Calculated properties

Formula, Symmetry, Case, Theory, Remark, Result
the gas-phase dissociation CoCl2(py)⁻ → CoCl2⁻ + pyridine, -, py: pyridine, ωB97M-V//ωB97X-D3(BJ), not checked against measurements, dissociation energy D_0 0.19 eV
α-AlF3(01-12) at its fivefold site, -, "ligand transfer F* + AlCl3 → Cl* + AlFCl2, which hands Cl to a top Al atom (originally bonded to 5 F), 1.92 nm² cell", r2SCAN+rVV10, the ligand ends on another atom, Cl-Al distance in the product between the atoms that were meant to bond 3.81 Å
gas-phase dissociation Mg(OH)(OMe) → Mg(OH) + OCH3, -, -, PBE0-D3(BJ)//ωB97X-D3(BJ), not checked against measurements, BDE at 0 K 3.76 eV
amorphous ternary oxide containing indium and gallium in a mole ratio of 2 to 1, -, "H atom (neighbours In at 1.95 Å (which has 5 O), In at 2.14 Å (4 O), In at 2.30 Å (6 O); nearest O at 2.41 and 2.57 Å) at an O vacancy holding two H (charge 0; as two H on metals; the missing O was bonded to 4 In; nearest metals In at 2.1 Å, In at 2.2 Å, In at 2.6 Å, In at 2.6 Å and In at 3.5 Å)", DFT-r2SCAN, "such values missed their lab check, which had only other elements; a learned potential made the glass; the sign means little, as η is near 1", ²H QCC (C_Q) 0.030 MHz; quadrupolar asymmetry 0.97
clean monoclinic HfO2(-111) slab, -, "surface Hf atom (bonded to 6 O, and to O of the adsorbate; 1.3 Å below the adsorbate-free surface's top heavy atom; one of 2 alike) beside intact adsorbed hexafluoroacetylacetone (enol), surface concentration Γ = 0.76 nm⁻²", r2SCAN ΔSCF on r2SCAN+rVV10 geometries, "its lab check passed, but had no case like this; its calibration, in a metal, may not carry over; at best metastable, as a reacted form is lower; less sure for a transition metal in a compound", "Hf 4f7/2 binding energy (referenced to the vacuum level of the adsorbate-free surface, calibrated to one measured line) 21.51 eV"
an isolated pair of neutral He and Fe atoms, -, "lowest electronic state found, relative to the separate atoms", scalar-relativistic PBE0, not checked against measurements, interaction energy at a separation of 0.6 Å 69.02 eV; interaction energy at a separation of 0.7 Å 41.48 eV; interaction energy at a separation of 0.8 Å 25.34 eV; interaction energy at a separation of 0.9 Å 15.58 eV; interaction energy at a separation of 1 Å 9.712 eV; interaction energy at a separation of 1.1 Å 6.223 eV
diamond cubic Si, Fd-3m, "interstitial Ni, neutral, 1e20 defects/cm³", PBEsol (partly with r2SCAN force constants) + T-matrix and Boltzmann transport, "the same calculation in r2SCAN missed its lab check; rough, as an atom is too loosely held to be harmonic", relative reduction in κ_ph (300 K) 52 %; added lattice thermal resistivity Δ(1/κ_L) at 300 K 8.2 m K/kW
SiH(CH3)2 on the (0001) surface of cobalt, -, -, rev-vdW-DF2, this method missed its lab check, "formation energy relative to CH4(g), SiH4(g) and H2(g) -0.99 eV"
BN, F-43m, interstitial H, G0W0@r2SCAN + r2SCAN relaxation energies, a charge may not be stable; the host's gap may be too narrow; not converged with the cell's size; not checked against measurements, (+1/0) level relative to the valence band maximum 4.47 eV; (0/-1) level relative to the valence band maximum 4.48 eV
B2 MgAu, Pm-3m, -, TASK, not checked against measurements, "ρ₀ × λ, isotropic constant electron mean free path 8.78 ×10⁻¹⁶ Ω m²"
the reaction Ni(cyclo[C(CHCH3)CHCHCHCH])* → Ni* + cyclo[C(CHCH3)CHCHCHCH]* on Ni-terminated δ-Ni2Si(100) (axes b < a < c), -, -, harmonic transition-state theory on r2SCAN+rVV10//rev-vdW-DF2, the same calculation in rev-vdW-DF2 missed its lab check on barriers, "log10 of the forward rate constant in s⁻¹ at 200 °C 2.5; log10 of the forward rate constant in s⁻¹ at 300 °C 4.4; log10 of the forward rate constant in s⁻¹ at 400 °C 5.7; common logarithm of the rate constant of the back reaction in s⁻¹ per site, at 300 °C and unit coverages 9.6"
Si2H6* → SiH3SiH2* + H* on Si-terminated C54-TiSi2(111) (8.8 preadsorbed Si/nm²), -, surface cell area 1.36 nm², harmonic transition-state theory on RPBE//rev-vdW-DF2, -, "common logarithm of the rate constant of the back reaction in s⁻¹ per site, at 300 °C and unit coverages 0.0; log10 of the reaction probability per gas-surface collision at 300 °C -13.3"
aqueous cleavage of the Si-Si bond of SiH3-SiH3 (a cluster model of silicon) by water (helped by ethylenediamine), -, "3 added explicit waters, c(etchant) = 1 mol/L, along the associative path", r2SCAN-D4/SMD//B3LYP-D4, this method missed its lab check, G(TS4) − G(separated reactants) at 25 °C (TS4 involving 2 H transfers) 48.9 kJ mol⁻¹; Gibbs energy ΔG of the post-reactive complex relative to the reactants at infinite separation (25 °C) -55.3 kJ mol⁻¹
amorphous InGaZnO4 with a low mass density of 5.24 g cm⁻³, -, "O atom (bonded to 1 In, 1 Ga and 2 Zn; 2.66 Å from the defect) at an O vacancy holding one H (charge +1; as H on metal; the missing O was bonded to 2 Ga and 1 Zn; nearest metals Ga at 1.7 Å, Zn at 1.8 Å, Ga at 2.8 Å, Zn at 3.4 Å and Ga at 3.7 Å)", HSE06 on r2SCAN geometries, such values missed their lab check; a learned potential made the glass; the structure isn't a minimum in HSE06; includes a lasting rearrangement of the glass, NQCC C_Q for ¹⁷O 2.95 MHz
thermal Rh ALD (Rh(acac)(cod) + CH3CH2OH) on Rh(111), -, "doses: 10 Pa for 2 s then 100 Pa for 10 s, with 5 s purges, acac: acetylacetonate, cod: 1,5-cyclooctadiene", a mean-field microkinetic model on rev-vdW-DF2 (worse than guessing on published processes), "this model missed its lab check; the model has no sink for the precursor's carbon, so any that stays limits growth; no growth of Rh, with solid C favoured; that may be false, as this functional puts deposition too far uphill", net Rh atom uptake per ALD cycle at 100 °C 0.00 atoms/nm²; net Rh atom uptake per ALD cycle at 200 °C 0.00 atoms/nm²; net Rh atom uptake per ALD cycle at 300 °C 0.00 atoms/nm²; net Rh atom uptake per ALD cycle at 400 °C 0.00 atoms/nm²
bare (0001) β-Si3N4, -, "C atom (in C9H24HfN3; bonded to 3 H, C and Hf) of the adsorbed product of the step Hf(NEtMe)4 → Hf(NEtMe)3* + NEtMe*, surface concentration Γ = 0.67 nm⁻²", r2SCAN ΔSCF on r2SCAN+rVV10 geometries, "its lab check passed, but had no case like this; the surface is metastable, as it has a lower form; the product may have lower forms", "C 1s binding energy (referenced to the vacuum level of the adsorbate-free surface, calibrated to one measured line) 291.62 eV"
gas-phase reaction W(CO)5(NH3) → W(CO)5 + NH3, -, -, ωB97M-V//PBE0-D3(BJ), this method missed its lab check, "ΔH_diss(298 K) of the bond 134.4 kJ mol⁻¹; Δ_rG (298 K, 1 bar) 92 kJ mol⁻¹; Δ_rG (500 K, 1 bar) 62 kJ mol⁻¹; Δ_rG (700 K, 1 bar) 32 kJ mol⁻¹"
"antipolar Hf0.5Zr0.5O2, orthorhombic, SG 61 (Pbca)", -, "+2% biaxial strain relative to the polar phase's (001) plane, lowest-energy orientation for this phase, one Hf16Zr16O64 SQS cell", r2SCAN+rVV10, not checked against measurements, smallest of the three pseudocubic lattice parameters 4.934 Å; intermediate pseudocubic lattice parameter 5.141 Å; longest cell edge in the pseudocubic setting 5.355 Å
wurtzite Al0.75Sc0.25N:Si with 6.25% cation-site substitution and 2.08% of cation sites vacant for charge compensation, -, "(0001) film, biaxial strain ε = -1%, one Al32Sc12Si3N48 quasirandom cell, no domain walls", DFT-r2SCAN, not checked against measurements, elastic constant C11 334 GPa; elastic constant C12 152 GPa; elastic constant C13 118 GPa; elastic constant C33 267 GPa; elastic constant C44 95 GPa
amorphous ternary oxide containing indium and zinc in a mole ratio of 1 to 3, -, "O atom (bonded to 1 In and 3 Zn; 2.74 Å from the defect) at interstitial H (charge +1; as a hydroxyl; nearest metals Zn at 2.5 Å, Zn at 2.5 Å, Zn at 2.6 Å, Zn at 2.6 Å and Zn at 2.6 Å)", LAK on r2SCAN geometries, such values missed their lab check; a learned potential made the glass; includes a lasting rearrangement of the glass, NQCC C_Q for ¹⁷O -2.84 MHz
bare Cu(111), -, "F atom (in F3S, which has no bond to the surface; bonded to S; one of 3 alike) of reacted SF6 (split into F3S (with no bond to the surface) and 3 × F (on Cu)), coverage 1.14 per nm²", r2SCAN+rVV10, other products may be lower, r(F-S) 1.56 Å; perpendicular height above the outermost heavy atom of the adsorbate-free substrate 3.6 Å
a-WO3 surface (4.1 OH nm⁻²) representing the native oxide of tungsten, -, "reaction C2H3O2* + H2O → AcOH + OH* at a full inhibitor layer of acetic acid (bound by AcOH + OH* → C2H3O2* + H2O; 3.4 per nm²), cell footprint 1.46 nm², gas pressure set to 10 Pa", transition-state theory on rev-vdW-DF2//r2SCAN+rVV10, r2SCAN+rVV10 missed its lab check on layers' densities and losses; a higher saddle may lie on the way; one patch of a glass that a learned potential made, log10 of the reactive sticking coefficient at 250 °C -13.9
α-beryllium oxide, -, N_O center, DFT-HSE06, a charge may not be stable; the carriers may be the host's own; not checked against measurements, highest stable charge state 4 e
amorphous In-Ga-Zn oxide (In:Ga:Zn = 1:3:2), -, "In atom (bonded to 5 O; 3.97 Å from the defect) at an O vacancy (charge +2; the missing O was bonded to 2 In, 1 Ga and 1 Zn; nearest metals Ga at 2.1 Å, In at 2.3 Å, Zn at 2.5 Å, In at 2.7 Å and Ga at 3.6 Å)", DFT-r2SCAN, "not checked against measurements; a learned potential made the glass; includes a lasting rearrangement of the glass; without the cell's charged background, about 0.2 eV higher per unit of positive charge; with the core hole its sign may differ", initial-state In 1s core-level shift (CLS) from the mean In binding energy in the defect-free film 0.12 eV; initial-state chemical shift of the In 1s XPS binding energy from the same atom's defect-free value -0.19 eV
"Si0.5Ge0.5(100)-(2×1), with one F on each dimer atom", -, "etch step (*Ge)SiF3 + F2(g) → *GeF + SiF4(g) (F2 breaking the last Si-Ge back bond; once the site has reacted with 2 F2), at a site where one Si atom starts bonded to F at 1.56, F at 1.59, F at 1.59, Ge at 2.36 Å, 1.22 nm² cell", rev-vdW-DF2//r2SCAN+rVV10, not checked against measurements; one random arrangement of the alloy, "energy change of reaction, separated reactants to products after desorption -6.65 eV"
"lone CO molecule on a substrate-free, pristine SiO2 sheet with the hexagonal bilayer structure", -, -, RPBE-D3(0) on r2SCAN+rVV10 geometries, "r2SCAN+rVV10 missed its lab check on the few such cases measured; partly strain, at r2SCAN+rVV10's lattice constant", potential energy at the permeation saddle point relative to infinite gas–sheet separation 0.95 eV; energy barrier E_b for crossing the membrane from the physisorption well 1.07 eV; activation energy E_a from the in-pore minimum to the highest point of the crossing path 0.75 eV
the reaction CH3C(CH)O* → CH2C(CH)O* + H* on Si-terminated NiSi2(111), -, -, RPBE//rev-vdW-DF2, -, E_a from the adsorbed reactant 1.32 eV
Al7 B1 N8, No. 8, "As_i center, alloy with an ordered atomic arrangement", r2SCAN with HSE06 band edges, a lower state may be missing; an unsure finite-size correction; the host's gap may be too narrow, (+3/+2) level relative to the valence band maximum 2.10 eV; (+3/+2) level's depth below the conduction band minimum 2.99 eV
adsorbate-free Mo(110), -, "band of the wag of CH2 bonded to C and S (mixed with the rock of CH3 bonded to C; one mode per cell) at the reacting site after the step EtSH → SEt* + H* (EtSH dissociates at a bond to H), cell area 1.1 nm²", r2SCAN+rVV10, such values missed their lab check in r2SCAN+rVV10; the product may have lower forms, band position (harmonic approximation) 1238 cm⁻¹; harmonic wavenumber after deuteration (H → D) 986 cm⁻¹
gaseous Zr(SH), -, name: (sulfanyl)zirconium, binary-encounter-Bethe (BEB) theory on Hartree-Fock orbitals with an ωB97M-V threshold, not checked against measurements; Hartree-Fock's electronic state may differ from DFT's; a ground state's spin is unsure, electron-impact ionisation rate coefficient for Maxwellian electrons at kT = 2 eV 1.9e-15 m³/s; electron-impact ionisation rate coefficient for Maxwellian electrons at kT = 3 eV 8.7e-15 m³/s; electron-impact ionisation rate coefficient for Maxwellian electrons at kT = 5 eV 3.4e-14 m³/s; electron-impact ionisation rate coefficient for Maxwellian electrons at kT = 10 eV 1.2e-13 m³/s
"Ge(100)-p(2×2) + 1.6 N/nm², adsorbed on the bare buckled-dimer surface", -, "reaction NH3(g) → N(surface) + 3/2 H2(g), 1.28 nm² surface cell", rev-vdW-DF2//r2SCAN+rVV10, "r2SCAN+rVV10 missed its lab check on metals; a rebuilt layer, which a real surface needn't reach", "integral reaction energy at this coverage, averaged from zero coverage 1.08 eV"
the gas-phase reaction InMe2(StBu) → InMe2(SH) + Me2C=CH2, -, -, ωB97M(2)//PBE0-D3(BJ), not checked against measurements, enthalpy of reaction at 298 K 69.2 kJ mol⁻¹